DFT results

cubic Ag₄Br₃Cl (space group Pm3̄m, no. 221) by r2SCAN -> cell volume per atom 23.5 A^3/atom
monoclinic TaWSe₄ (space group C2/m, no. 12) by PBE+D3(BJ) (remark: doubtful) -> electronic DOS in a window of about ±0.4 eV centered on the Fermi energy 0.450 states/eV per atom